Compound, Space group, Case, Theory, Remark, Result
amorphous 1:3:6 indium-gallium-zinc oxide, -, "Zn atom (neighbours O at 1.99, 2.00 and 2.03 Å; H at 1.61 Å; nearest metal Zn at 2.89 Å; 1.61 Å from the defect) at an O vacancy holding one H (charge -1; as H on metal; the missing O was bonded to 2 Ga and 2 Zn; nearest metals Zn at 1.8 Å, Zn at 2.2 Å, Ga at 2.7 Å, Ga at 3.1 Å and Ga at 3.4 Å)", r²SCAN, "such values missed their lab check; a learned potential made the glass; it may ionize in a larger cell; metals trap two of the electrons, and in HSE06 such forms are almost never as stable as charge +1", ⁶⁷Zn NMR quadrupolar coupling parameter C_Q 33.5 MHz; EFG asymmetry parameter η 0.46
non-crystalline Al3O3N, -, one N2 molecule, transition-state theory on r2SCAN on r2SCAN+rVV10 geometries, "not checked against measurements; a learned potential made the glass; for the intact gas, which may also react with the glass; uncertain by an order of magnitude or more; a real film may be far more permeable; in some cells the gas is partly an ion, which semilocal DFT favours, or one of the path's saddles is unconfirmed, so the barrier may be too low, or a lower path may be missing", "log10 of the permeability coefficient in mol/(m·s·Pa) at infinite dilution and 25 °C, median over 5 simulation cells -105.7; log10 of the permeability coefficient in mol/(m·s·Pa) at infinite dilution and 200 °C, median over 5 simulation cells -72.4; log10 of the permeability coefficient in mol/(m·s·Pa) at infinite dilution and 400 °C, median over 5 simulation cells -55.6"
α-cristobalite SiO2(101) surface with 4.9 single silanols/nm², -, "etch step (*NH)SiF(CH3)2 + HF(g) + NH3(g) → *NH2 + NH3(g) + SiF2(CH3)2(g) (HF breaking the last Si-N back bond, with NH3 as the proton's relay), 1.63 nm² surface cell", HSE06-D3(BJ)//r2SCAN+rVV10 with a CCSD(T) cluster correction, not checked against measurements; a proton is already shared or passed in the adsorbed state, combined adsorption energy E_ads of both molecules in the pre-reaction complex (negative if favourable) -1.40 eV
Ta3B4, Immm, "(100) top surface, current in that plane and perpendicular to [010], single crystal with fully diffuse surfaces", r2SCAN + a Boltzmann size-effect model, not checked against measurements; its bulk resistivity comes from a calculation that missed its lab check, "ρ_film (5 nm, 295 K) 23.5 uOhm cm; ρ_film (10 nm, 295 K) 17.4 uOhm cm; ρ_film (20 nm, 295 K) 14.2 uOhm cm"
amorphous Ga-Zn oxide (Ga:Zn = 2:1), -, "Ga atom (bonded to 4 O; 3.58 Å from the defect) at an O vacancy holding one H (charge +1; as H on metal; the missing O was bonded to 3 Ga; nearest metals Ga at 1.8 Å, Ga at 1.9 Å, Ga at 2.8 Å, Ga at 3.5 Å and Ga at 3.7 Å)", r²SCAN, "not checked against measurements; a learned potential made the glass; includes a lasting rearrangement of the glass; without the cell's charged background, about 0.2 eV higher per unit of positive charge; with the core hole its sign may differ", initial-state gallium 1s core-electron binding energy minus its mean value in the film without defects -0.12 eV; defect-induced initial-state shift in the Ga 1s binding energy of the same atom -0.06 eV
single Ge adatom supported on a MoTe2 monolayer sheet, -, -, transition-state theory on r2SCAN+rVV10, this method missed its lab check on barriers; functionals disagree on its spin, site-to-site jump frequency per path along the easiest direction at 25 °C 1.7e+09 s⁻¹; site-to-site jump frequency per path along the easiest direction at 100 °C 4.9e+09 s⁻¹
MoN, Pnma, "Ar trapped at a vacancy of N, Ar next to 6 Mo and 8 N", r²SCAN, -, Ar Bader charge -0.33 e; V_Bader(Ar) 12.5 Å³
(CH3)2NNH2 adsorbed on the Ir(111) surface with 1.9 preadsorbed EtCp ligands per nm², -, surface cell area 1.61 nm², optB88-vdW//rev-vdW-DF2, the same calculation in rev-vdW-DF2 missed its lab check on clean surfaces; the clean surface's cell may differ in width, "change in adsorbate binding energy from the clean surface (positive = weakened, negative = strengthened) 0.51 eV"
a W vacancy near the interface of amorphous HfO2 on monolayer WS2, -, "3.1 Å into the monolayer WS2 from interface 2, at a site bonded to 6 S", HISS, one site in one model; the carrier is trapped on other atoms nearby; not converged with the cell's size; the same calculation in HSE06 missed its lab check, effective U for charge state +1 0.25 eV; effective U for charge state 0 -0.15 eV; effective U for charge state -3 0.58 eV
TiN(111) surface with every next-layer N site occupied by NH, -, "reaction N-H* + SiH2(NEt2)2 → N-SiH2(NEt2)* + HNEt2 (first ligand exchange), 0.93 nm² surface cell", transition-state theory on rev-vdW-DF2//r2SCAN+rVV10, r2SCAN+rVV10 missed its lab check on barriers; a higher saddle may lie on the way; crowded by its periodic images; the products lie above the transition state, "lg(k/s⁻¹), adsorbed state → TS, at 100 °C -0.2; lg(k/s⁻¹), adsorbed state → TS, at 200 °C 2.4; lg(k/s⁻¹), adsorbed state → TS, at 300 °C 4.0; lg(k/s⁻¹), adsorbed state → TS, at 400 °C 5.2"
"Nb/Rh(100), single adatom at a close-packed step", -, -, PBEsol, the same calculation in r2SCAN+rVV10 missed its lab check on metal adatoms, "Ead at the lower side of the step edge (isolated-atom reference, negative = stable) -8.908 eV"
"Al2O3 (amorphous, 7.2 surface OH per nm²)", -, "Si atom (in SiH3; bonded to 3 H, and to O of the surface) of the adsorbed product of the step O-H* + SiH3(NiPr2) → O-SiH3* + HNiPr2, adsorption density 0.90 nm⁻²", HSE06 ΔSCF on r2SCAN+rVV10 geometries, "its lab check passed, but had no case like this; one small patch, and a learned potential made the glass; the surface is metastable, as it has a lower form; the product may have lower forms", BE(Si 2p3/2) relative to E_vac of the surface prior to adsorption (single-line experimental calibration) 106.10 eV
aqueous Si–N bond breaking in Si(NH2)2(OH)–NH2 (model cluster for silicon nitride) by the HO2⁻ ion without breaking its O–O bond, -, "associative pathway, 3 additional explicit waters, etchant concentration 1 mol/L", PBE0-D3(BJ)/SMD//B3LYP-D4, this method missed its lab check; the change with temperature is unreliable; ωB97M-V's Si-N barriers are far below those from measured etch rates, log10 of the reaction rate per bond in 1/s from the Eyring equation at 80 °C with 1 M etchant 5.6
"thermal ALD of NiAl on Al-terminated NiAl(100) from Ni(iPr-amd)2, then Al(CH3)3, then H2", -, "doses: 10 Pa for 2 s then 100 Pa for 10 s then 100 Pa for 10 s, with 5 s purges, iPr-amd: N,N'-diisopropylacetamidinate", a mean-field microkinetic model on optB88-vdW//rev-vdW-DF2 (worse than guessing on published processes), "this model missed its lab check; the model has no sink for the precursor's carbon, so any that stays limits growth; no growth of NiAl, with solid AlN favoured; that may be false, as this functional puts deposition too far uphill", net growth per cycle (GPC) of Al at 100 °C 0.00 atoms/nm²; net growth per cycle (GPC) of Ni at 100 °C 0.00 atoms/nm²
F on O's site in amorphous InGaZnO4 of low density (4.75 g/cm³), -, "at an O site originally bonded to Ga at 1.83 Å, Zn at 2.00 Å, In at 2.06 Å", HSE06, a learned potential made the glass; not checked against measurements; one site in one model, "Fermi level, counted upwards from the conduction band minimum, at which the ion takes two electrons and parts into a neutral O vacancy and a distant ion (charge +1) 0.07 eV"
a-GaZnO (Ga:Zn = 5:1), -, "Ga atom (bonded to 4 O at 1.80 to 1.90 Å), non-defective cell, melt-quench realization 6", HSE06 on r2SCAN geometries, "such values missed their lab check; a learned potential made the glass; the sign means little, as η is near 1", ⁷¹Ga quadrupolar coupling constant C_Q -12.1 MHz
InAlP2 (space group P-4m2) in which Be replaces 6.25% of the In atoms (6.8×10²⁰ cm⁻³), -, "neutral dopants arranged periodically in an ordered alloy, fixed undoped r2SCAN cell, without spin-orbit interaction", r²SCAN, not checked against measurements, "doped-to-undoped band velocity ratio at the Fermi surface, corrected for supercell band folding 0.99; Bloch spectral weight of the unfolded band at the Fermi level EF 97 %; projection of the band onto Be atoms at the Fermi surface 0.7 %; pre-doping band weight on the replaced atom at EF 1.1 %"
β-Si3N4(0001) with 6.0 NH2 and 6.0 NH per nm², -, "band of the antisymmetric C-H stretch of CH2 bonded to C and Si (one mode per cell) at the reacting site after the step N-H* + Si(nPr)(OMe)3 → N-Si(nPr)(OMe)2* + MeOH, 1.5 nm² cell", rev-vdW-DF2, the product may have lower forms, avg. bond length (stretching bonds) 1.108 Å
P63mc ZnO containing 2.6×10²¹ cm⁻³ of Tl_Zn substitutional defects (6.25% of Zn sites), -, "periodic charge-neutral doping, pristine r2SCAN lattice constants, SOC not included", TASK on r2SCAN geometries, not checked against measurements; its carriers are neither clearly free nor bound, total magnetic moment per dopant 0.59 μB; spin magnetic moment at the Tl site 0.17 μB; magnetic moment on the atoms neighboring Tl 0.32 μB
metathesis reaction GeCl(CH3)3 + Al(CH3)3 → Ge(CH3)4 + Al(CH3)2Cl in the gas phase, -, -, PW6B95-D3(BJ)//ωB97X-D3(BJ), not checked against measurements, ΔH‡(298 K) relative to separated reactants on the singlet surface 52.4 kJ/mol
"a single Ru adatom at an A step (with a square microfacet), with Co in every third site of its edge, of Ru(0001)", -, -, PBEsol, functionals disagree on its spin; the added element's arrangement is assumed, minimum Ru distance at the step's foot 2.45 Å; QTAIM charge at the foot of the step -0.04 e; absolute value of the Hirshfeld magnetic moment at the step's foot 0.00 μB
a Ga dangling bond (backed by two As and one O) near the interface of Al2O3 on Ga-terminated GaAs(001), -, "0.5 Å into the GaAs from interface 2, the lower cation-terminated (001) face of GaAs against Al2O3, total charge 0, reaction: Ga• + HF → Ga-F + H", RPBE, one path at one site in one model; not checked against measurements, reaction energy from isolated reactants to isolated products 0.87 eV
ferroelectric orthorhombic hafnia, -, "scandium–hydrogen complex (Sc(Hf)–H(i)), ground-state structure at each charge state q", HSE06, not checked against measurements, "lowest principal value of the defect elastic dipole, q = -2, Fermi energy at the valence-band maximum (expansion positive) -1.1 eV; intermediate principal value of the elastic dipole tensor (positive = expansive) for charge state -2, Fermi level at the VBM 8.1 eV; highest elastic dipole principal value for the defect with charge -2, Fermi level at the top of the valence band (expansion positive) 12.4 eV"
gaseous Ir(NMe2)2, -, name: bis(dimethylamido)iridium, binary-encounter-Bethe (BEB) theory on Hartree-Fock orbitals with an ωB97M-V threshold, not checked against measurements; its ionization threshold is unsure, 8 eV total electron ionisation (EI) cross-section 0.0545 Å²; 10 eV total electron ionisation (EI) cross-section 0.601 Å²
bixbyite indium(III) oxide, Ia-3, "manganese dopant on an indium site (Mn(In)), In site with 6 O ligands, mean bond length 2.19 Å, net spin moment 3 μB when the charge is +1 and 4 μB when it is 0, metastable geometry at charge +1", HISS, such values missed their lab check, vertical emission energy for radiative capture of an electron by the defect in charge state +1 0.41 eV; optical ionization energy (vertical) for electron detrapping from charge 0 3.25 eV
H-terminated Ge(110) except at the reaction site, -, "reaction Ga(CH3)2* + H* → GaCH3* + CH4(g) (elimination from an adsorbed fragment; the group's CH3 leaves with the other site's H) at two bonded surface atoms (Ge-Ga(CH3)2 and Ge-H), 1.36 nm² surface cell", HSE06-D3(BJ)//r2SCAN+rVV10, not checked against measurements, activation energy 1.91 eV; reverse barrier from the adsorbed products 1.45 eV
a shorted capacitor of polar (Pca21) Hf0.5Zr0.5O2 (111) between Pt(111) electrodes, -, "6 cation planes thick, ordered alloy, fcc Pt strained to fit the film, abrupt single-domain model, polarization counted from cubic fluorite, with La in place of all the outermost cations and 1/2 O removed for each outermost cation at its top interface, polarized toward the top interface", HSE06 band edges on the r2SCAN+rVV10 line-up, this method missed its lab check; an electrode reconstructed, Schottky barrier for electrons ΦBn (P away from the contact) 2.85 eV; electron injection barrier at the electrode to which the polarization points 3.39 eV; hole SBH at the interface on the tail side of the polarization vector 2.85 eV; hole SBH at the interface on the head side of the polarization vector 2.32 eV
C, Fd-3m, "Be on C's site next to O on C's site, in its lowest form at each charge", DD-r2SCAN, -, "defect relaxation volume for q = 0 4.1 Å³; slope of the defect formation energy versus biaxial strain in the (001) plane (tensile positive) for charge state 0 -213 meV/%; rate of change of the formation energy with uniaxial-stress tensile strain along [110], q = 0, lowest value over orientations -128 meV/%; strain derivative of the defect formation energy for uniaxial stress along [110] (tensile strain positive), charge state 0, maximum over defect orientations -83 meV/%"
gaseous Ge(NMe2)2, -, name: bis(dimethylamido)germanium, CCSD(T)//ωB97X-D3(BJ), not checked against measurements, first vertical ionization energy 7.70 eV; ionization energy (adiabatic) 7.43 eV; electron affinity (adiabatic) 0.04 eV; anion vertical electron detachment energy (VEDE) 0.45 eV
gaseous NbF4(NHMe), -, name: tetrafluoro(methylamido)niobium, G0W0@ωB97X-D3(BJ)//ωB97X-D3(BJ), not checked against measurements, "binding energy of occupied level 7 counted down from the HOMO, degenerate levels counted once 15.6 eV; binding energy of occupied level 8 counted down from the HOMO, degenerate levels counted once 15.7 eV; binding energy of occupied level 9 counted down from the HOMO, degenerate levels counted once 16.0 eV; binding energy of occupied level 10 counted down from the HOMO, degenerate levels counted once 16.6 eV; binding energy of occupied level 11 counted down from the HOMO, degenerate levels counted once 17.3 eV; binding energy of occupied level 12 counted down from the HOMO, degenerate levels counted once 17.6 eV"
Si2CN4 (silicon carbodiimide nitride), Aea2, potassium at an interstitial site (K(i)), DD-RSH-CAM, -, dNN(K–C) at q = +1 2.62 Å
zincblende gallium antimonide, F-43m, "palladium at an interstitial site (Pd(i)), using elemental reference phases for the atomic chemical potentials", r2SCAN+rVV10 with HSE06 band edges, an unsure finite-size correction; a lower state may be missing; not checked against measurements, defect formation enthalpy with the Fermi energy at midgap 0.59 eV; defect charge state q (EF at midgap) 0.00 e